Calculated properties

Calculations on a Ba–Li defect pair (Ba_{Hf}–Liᵢ) in monoclinic hafnium dioxide (charge 0, spin 1/2, about C1 symmetry, nucleus: O with 3 Hf at 2.04 to 2.12 Å, 2.63 Å from the atom with the most spin) with HSE06 (remark: this charge is never the stable one) yield a net p spin on the atom (in its PAW sphere) of 0.022 electrons. With HSE06, we obtain for a Ga–vacancy defect pair (Ga_{Al}–Vac_{O}) in theta-aluminium oxide (charge +1, spin 1/2, on the Al site with 4 O at a mean 1.77 Å and the O site with 3 Al at a mean 1.83 Å, about Cs symmetry, nucleus: O with 3 Al at 1.76 to 1.83 Å, 3.34 Å from the atom with the most spin, mean of 2 alike) (remark: this charge is never the stable one) a net p spin on the atom (in its PAW sphere) of 0.011 electrons. With HSE06, we obtain for a N–H defect pair (N_{B}–Hᵢ) in h-boron nitride (space group P6₃/mmc, #194) (at the measured lattice, charge -2, spin 1/2, about C1 symmetry, nucleus: N with 1 N at 1.35 Å and 2 B at 1.50 to 1.56 Å, part of the defect and with the most spin) a net p spin on the atom (in its PAW sphere) of 0.355 electrons.